| Crystal | System | Theory | Remark | Result |
|---|---|---|---|---|
| Mo self-diffusion along the coincidence interface of Mo(110) with N-terminated WC-type TaN(0001) | 15:14 coincidence cell, rotation angle 0.4°, TaN strained by 1.4% and -0.7% | PBEsol | the same calculation in r2SCAN missed its lab check; an idealized interface; may depend on the cell's width | activation energy in the easiest direction minus the bulk's -0.58 eV |
| Rh self-diffusion along the Σ5 (001) twist grain boundary in fcc Rh | - | PBEsol | the same calculation in r2SCAN missed its lab check; may depend on the cell's width | activation energy in the easiest direction minus the bulk's -2.29 eV |
| Cr diffusion along the Σ9 (221)[1-10] STGB in fcc Au | - | r²SCAN | this method missed its lab check; may depend on the cell's width | activation energy in the easiest direction minus the bulk's -0.25 eV; activation energy in the easiest direction minus the bulk's, plus the segregation energy -0.25 eV |